Calculated properties

We ran revPBE+D3(BJ) on ordered GaP0.8As0.2 in R3m (under uniaxial strain of +1.6% in the [1-100] direction) and found that its calculated lowest direct bandgap is 1.237 eV. In experiments on GaP0.8As0.2 (alloy, F-43m), the smallest direct gap is 2.44 eV (polycrystal, 1e+17 carriers per cm³, 300 K, electroreflectance). When a freestanding sheet of ordered ReS0.5Se1.5 is calculated with PBEsol (remark: doubtful: the cells may differ in a second way, such as a distortion that only some of them made, so their differences needn't come from the stated change), the DOS near EF (about ±0.2 eV) is 0.228 states/eV per atom and the in-plane ⟨Y2D⟩ is 117.2 N/m. When Au4GaSn in R3 is calculated with WC, the DOS near EF (about ±0.2 eV) is 0.296 states/eV per atom. When CaF2 in Fm-3m is calculated with PBEsol, the directional harmonic mean hole mass ⟨1/mh*⟩⁻¹ is 1.961 m_0. When ordered Si0.5Ge0.5 in I-4m2 is calculated with WC, the volume per atom is 21.4 Å³ per atom. When yttrium platinum antimonide (YPtSb) in F-43m is calculated with PBEsol, the directional harmonic mean hole mass ⟨1/mh*⟩⁻¹ is 0.095 m_0. When aluminum chloride (AlCl3) in C2/m (-1.2% isotropic strain within the (001) plane) is calculated with PBE+D3(BJ), the low-frequency dielectric constant is 5.5. We ran MACE-MPA-0+D3(BJ) (machine-learned potential) on Al6GaSb7 in R3m (remark: without LO-TO splitting) and found that its highest optical phonon frequency at Γ is 299 cm⁻¹. When In2NAs in P-4m2 is calculated with PBE, the elastic stiffness constant C44 is 33.85 GPa, the isotropic Poisson ratio (VRH) is 0.346, the empirically predicted hardness HV is 3.781 GPa, the polycrystalline longitudinal sound velocity is 4.214 km/s, the vt (polycrystal) is 2.046 km/s and the elastic Debye temperature θD is 243.9 K. We ran PET-MAD-S 1.6 (machine-learned potential) on ZnMg2O3 in Immm (+1% isotropic strain within the (010) plane) and found that its E(ε) − E(0) is 1.710 meV atom⁻¹ and its half-trace of the in-plane stress tensor (compression negative) is 2.813 GPa. When Mo3WS7Te in P3m1 (+1% isotropic strain within the (0001) plane) is calculated with HSE06@PBE, the calculated lowest direct bandgap is 1.641 eV. We ran revTPSS on CsCl-type AlIr (at a pressure of 6 GPa) and found that its DOS near EF (about ±0.2 eV) is 0.233 states/eV per atom and its mean Fermi speed is 5.005 10⁵ m/s.